14H-SiC, uniaxial [11-20] strain of +1.6%, laterally clamped; PBEsol; mean nearest-neighbour distance: 1.892 Å; shortest center-to-vertex distance in the Si coordination polyhedron: 1.891 Å; longest Si bond length in the first coordination shell: 1.903 Å
beta1-PdZn, uniaxial strain ∥ [100]: -1%; MACE-MPA-0 (machine-learned potential); lowest optical phonon frequency at Γ (imaginary shown as negative): 145.9 cm-1
ordered In0.5Ga0.5N (Pmc2_1, #26), uniaxial strain ∥ [001]: -0.5%; PET-MAD-S 1.6+D3(BJ) (machine-learned potential); atomic volume: 13.2 Å^3/atom
Al3P2As (P3m1, #156); LDA; atomic volume: 20.9 Å^3/atom
ordered Mg0.5Cd0.5Se0.75Te0.25 (P3m1, #156); PET-MAD-S 1.6 (machine-learned potential); enthalpy of formation: -1.02 eV per atom
Co3NiSi8 (Cmmm, #65), pressure: 5 GPa; PBEsol; atomic volume: 12.3 Å^3/atom
GaAl2N3 (P3m1, #156), P3m1 configuration, 17% heteroatomic pairs; MACE-MPA-0+D3(BJ) (machine-learned potential); enthalpy of formation: -1.24 eV per atom
ordered Cd0.75Zn0.25S0.75Se0.25 (R3m, #160), under biaxial strain of +2.4% in the (10-10) plane, other dimensions fixed; PBEsol; energy relative to the unstrained structure: 11.63 meV/atom; avg. in-plane stress (+ = tension): 3.075 GPa
PtPd3GeSi3 (Pm, #6); PBE; atomic volume: 15.5 Å^3/atom
Ta2Cl (C2/m, #12); PBEsol; enthalpy of formation: -0.11 eV per atom
Li6BiAs (P4/mmm, #123); LDA; calculated lowest direct band-gap energy E_dir: 0.700 eV
CdZnO2 (P3m1), -2% biaxial strain in the (0001) plane; PET-OMat-S (machine-learned potential); energy relative to the unstrained structure: 5.414 meV/atom; avg. in-plane stress (+ = tension): -2.975 GPa